Computed values

Crystal  Space group  System  Theory  Remark  Minimum Si-O bond distance at the defect site [angstrom]
alpha-quartz SiO2  P3221  interstitial Si, charge +2, C1 symmetry  PBEsol at r²SCAN's lattice  further local modes may be missing  1.632